An H atom (of a hydroxyl; nearest O at 0.970 and 2.15 Å; its O has In at 2.21 Å (which has 6 O), In at 2.27 Å (5 O)) at interstitial H (charge -1; as a hydroxyl; nearest metals Zn at 2.3 Å, In at 2.5 Å, In at 2.7 Å, In at 2.8 Å and In at 2.9 Å) in a-InZnO (In:Zn = 2:1) was studied in DFT-r2SCAN (remark: such values missed their lab check, which had only other elements; a learned potential made the glass; it may ionize in a larger cell; metals trap two of the electrons, and in HSE06 such forms are almost never as stable as charge +1), where its nuclear quadrupole coupling constant C_Q of ²H equals 0.279 MHz and its η (EFG) equals 0.05.